Calculated properties

Compound	Space group	System	Functional	Remark	Result	observed
orthorhombic KCNS	-	-	DFT (LDA)	-	calculated widest gap near the Fermi level 3.987 eV; calculated gap between filled and empty levels 3.987 eV	-
α-Sn(001) surface	Fd-3m	11.6 Å film, hydrogen-capped	AM05	-	ionization energy 4.7 eV	-
ScSiGeNbO8	I-4m2	-	DFT-PBEsol	-	static dielectric constant 17	-
Ga3NPAs	P3m1	selenium-on-arsenic substitution (Se(As)), 1 in 4	PET-OMAD-S (machine-learned potential)	-	substitution energy -0.7 eV	-
aluminum nitride AlN	-	carbon-on-nitrogen substitution (C(N)), 6.25% C	PBE+D3	-	calculated widest gap near the Fermi level 3.586 eV; calculated gap between filled and empty levels 0.383 eV	undoped AlN (2H, P63mc): band gap 6.2 eV (direct)
defect chalcopyrite In2ZnTe4	-	-	DFT-PBE	-	lattice constant a 6.249 Å; lattice constant c 12.62 Å; density 5.428 g/cm³; mean distance to the nearest neighbour 2.742 Å; mean distance from In to its 4 nearest neighbours 2.850 Å	a = 6.122, c = 12.24 Å (defect chalcopyrite, 298 K), density 5.8 g/cm³
L12 FeCu3	Pm-3m	-	PET-OMat-S (machine-learned potential)	not the ground state	shear modulus (Hill average) 40.05 GPa; Young's modulus (Hill average) 109.1 GPa; highest zone-centre vibration of the computed cell 246.3 cm⁻¹; energy of mixing from Fe and Cu in the Fm-3m structure 172.7 meV/atom; Poisson's ratio (Hill average) 0.362	-
MgSiO3	-	thin film exposing the (100) face, about 12 Å thick (on the ordered crystal's own axes), with Se for the outermost O	vdW-DF-C09	-	ionization energy 4.2 eV	-